Simulation summary

HSE06 gives the point defect Rh_Ge⁰ in RhPtGe (rhodium platinum germanide) in No. 216 (24-atom cell) a density of states within about 0.4 eV of the Fermi level of 0.389 states/eV per atom.